rhombohedral sodium copper indium selenide Na₆CuIn₇Se₁₄ (R3) by r2SCAN, an upper bound → ferroelectric double-well depth 4.0 meV per atom, ferroelectric switching barrier 4.0 meV per atom